Computed values

At the DFT (PBEsol) level, SrLa (space group P-3m1) (on the lattice of CaLa) (remark: doubtful) shows a ⟨v_F⟩ of 2.116 10⁵ m/s.
According to r2SCAN-L, Cu₂NiPt (space group P4/mmm, no. 123) (on the lattice of Cu2NiCo) has a ⟨v_F⟩ of 2.855 10⁵ m/s and a largest single-site spin moment (m_max) of 0.000 μB.
At the rSCAN level, ZrAuCuAl (space group F-43m) (on the lattice of ZrNiCuAl) (remark: doubtful) shows a ⟨v_F⟩ of 6.924 10⁵ m/s.
At the DFT (r2SCAN) level, Au₂PdZn (space group P4/mmm, no. 123) (remark: doubtful) shows a ⟨v_F⟩ of 9.007 10⁵ m/s.
At the hybrid DFT (HSE06) level, MoRh₂W (space group Pmm2, no. 25) (remark: doubtful) shows a ⟨v_F⟩ of 6.103 10⁵ m/s.
According to DFT (r2SCAN), AgGe (space group Cmcm, no. 63) (remark: doubtful) has a ⟨v_F⟩ of 9.557 10⁵ m/s.
At the TM level, AuPd₃ (space group Cmmm, no. 65) (remark: doubtful) shows a ⟨v_F⟩ of 2.763 10⁵ m/s.
At the HSEsol level, L12 Au₃Ni (remark: doubtful) shows a ⟨v_F⟩ of 8.699 10⁵ m/s.
According to r2SCAN+SOC, BaPdSiSr (space group R3m, no. 160) (remark: doubtful) has a ⟨v_F⟩ of 2.950 10⁵ m/s.
At the DFT (r2SCAN) level, Au₃Zn (space group Pm3̄m, no. 221) (remark: doubtful) shows a ⟨v_F⟩ of 11.40 10⁵ m/s.
At the PBEsol+D3(BJ)+SOC level, AlGa (space group P-6m2) (remark: doubtful) shows a ⟨v_F⟩ of 14.97 10⁵ m/s.
According to revTPSS, LaSc (space group P4/nmm, no. 129) (remark: doubtful) has a ⟨v_F⟩ of 2.070 10⁵ m/s.